DFT results

Compound & Symmetry & Theory & Static dielectric constant κ \\
\hline
Tl2PbSiTe4 & I-42m & r2SCAN+rVV10 & 23.2 \\
rhombohedral mercury titanate & R3c, #161 & r2SCAN meta-GGA & 71.7 \\